Formula; Symmetry; Case; Method; Remark; Result
NpIrP (neptunium iridium phosphide); No. 109; -; DFT (r2SCAN); -; atomic volume 19.1 Å³ per atom
NiZnSb2; P-3m1; -; DFT (r2SCAN); -; "ρ 7.76 g/cm^3; decomposition energy ΔE_d (compound minus competing phases) 67 meV per atom; cohesive energy 2.93 eV atom⁻¹; density of states at the Fermi energy 0.38 per eV per atom"
Cs2CuSbBr6; R3m; -; r2SCAN+rVV10; -; atomic volume 34.6 Å³ per atom
GaP, doped with 10^17 cm⁻³ C, grown at 950 °C with anion share 0; -; -; HSE (33% exact exchange) defect energies in mass action; -; log₁₀ of the free-hole density n_h in cm⁻³ 16.98
trigonal SbI3; -; -; r2SCAN+D4; -; magnetization M 0.00 μB/atom
Ge-doped GaAs (2.3×10¹³ cm⁻³) under +0.6% strain; -; -; VASP (PBEsol); the next with an even envelope; level spacing ΔE (ground to next level) 15.7 meV
Np-Al compound NpAl3; No. 221; (111) face; RPBE; -; "E_ads of OH (RPBE) -1.22 eV; energy of chlorine adsorption with the revised Perdew–Burke–Ernzerhof (RPBE) functional -1.73 eV; RPBE-calculated ΔE_ads(Cl) − ΔE_ads(OH) -0.51 eV"
La-In compound LaIn3; No. 221; -; r2SCAN+rVV10; -; atomic volume 26.6 Å³ per atom
BiTlP2S6; No. 4; (10-1) face; r2SCAN+rVV10; -; "semilocal ionisation potential IP = E_vac − E_V 6.03 eV; electron affinity E_ea calculated with a semilocal XC functional 3.79 eV"
CaGeSi3O9; P-6c2; -; DFT (r2SCAN); -; atomic volume 12.1 Å³ per atom
ZrNF; No. 129; (001) face; HSE06, with the vacuum from r2SCAN+rVV10; -; "ionization energy of the lowest-energy surface (HSE06) 8.68 eV; HSE06 electron affinity 5.93 eV"
Y5Sn3; P63/mcm; -; DFT (r2SCAN); -; "ρ 5.80 g/cm^3; decomposition energy ΔE_d (compound minus competing phases) -90 meV per atom; cohesive energy 4.66 eV atom⁻¹; density of states at the Fermi energy 0.51 per eV per atom"
BaAuSb (barium gold antimonide); No. 194; (11-23) face; r2SCAN+rVV10; -; surface energy σ 0.81 J/m2
ErCo4B4; P42/nmc; -; DFT (r2SCAN); -; atomic volume 9.5 Å³ per atom
EuOs2Si2 (europium osmium silicide); No. 139; face: (0 0 1); r2SCAN, with faces that a learned potential relaxed and DFT didn't; -; energy of formation of a 5 nm nanocrystal based on surface slabs optimised with an ML potential instead of DFT -0.341 eV atom⁻¹
Pt2Bi3Sb; R-3; -; r2SCAN+rVV10; -; atomic volume 24.7 Å³ per atom
Ru/Co4/Ti1/Pt1 at −2.3% strain; -; -; spin-polarised PBEsol; -; "WF 4.59 eV; work of separation of the capping layer 5.69 J/m2"
V Σ5(310) with C; -; -; our DFT code (PBE); -; "segregation energy E_seg -1.63 eV per solute; GB embrittlement potency -1.25 eV per solute; segregation energy of the least strongly bound solute atom -1.63 eV; grain boundary expansion 0.234 Å"
Re2LuBC; No. 63; compare: mixture; DFT (PBEsol); -; "V_PBEsol 12.86 Å³ per atom; PBEsol formation energy -0.402 eV atom⁻¹"
Pd2Pt2Te (palladium platinum telluride); No. 63; -; DFT (r2SCAN); -; formation energy per atom -0.14 eV atom⁻¹
CuZn2Te3 (copper zinc telluride); No. 36; (010) face; DFT (PBE); -; surface energy σ 0.26 J/m2
γ-LiBO2; -; -; DFT (r2SCAN); -; bulk elastic modulus 172 GPa
MgLiBN2; No. 129; -; HSE06+D3; -; formation energy per atom -0.84 eV atom⁻¹
TlAlO2 (thallium aluminum oxide); No. 155; -; hybrid DFT (HSE06); -; "calculated smallest direct gap 3.80 eV; ρ 7.29 g/cm^3; decomposition energy ΔE_d (compound minus competing phases) -4 meV per atom"
H|Si4|Cl at +1% strain with 16.5×10¹² holes per cm²; -; -; Quantum ESPRESSO (PBE, charged gate); -; "applied gate bias -1.50 V; capacitive equivalent oxide thickness (CET) 1.78 nm"
MoNbO5Cl; No. 6; -; r2SCAN+D4; -; atomic volume 15.9 Å³ per atom
Na2WO4 (sodium tungsten oxide); No. 70; element: Na, temperature: 600, vacancies: 2; PET-MAD corrected by r2SCAN, by classical dynamics; -; "log₁₀ of the sodium self-diffusion coefficient (or its upper limit) from molecular dynamics with a DFT-corrected interatomic potential at 600 K with 2% of Na sites vacant -6.22 cm²/s; logarithm of the sodium ion conductivity (or its upper limit) at 600 K with 2% vacancies on the sodium sublattice -1.08 log₁₀ of S/cm; Arrhenius barrier E_act for Na diffusion at a vacancy fraction of 2% on Na sites, by MD with a DFT-corrected force field 0.18 eV"
Ba-Sr-Pd-Al compound BaSrPdAl; No. 156; -; DFT (r2SCAN); -; "ρ 3.91 g/cm^3; decomposition energy ΔE_d (compound minus competing phases) 60 meV per atom; cohesive energy 3.33 eV atom⁻¹; density of states at the Fermi energy 0.78 per eV per atom"
YSbS; No. 139; -; r2SCAN+rVV10; -; atomic volume 23.6 Å³ per atom
InOBr; Pmmn; -; HSE06+D3; -; atomic volume 20.7 Å³ per atom
Ba-Ca-Sn compound BaCaSn; No. 62; -; DFT (r2SCAN); -; "ρ 4.30 g/cm^3; decomposition energy ΔE_d (compound minus competing phases) -58 meV per atom; cohesive energy 3.29 eV atom⁻¹"
Sm4SrS5F5; No. 139; -; DFT (r2SCAN); -; atomic volume 17.8 Å³ per atom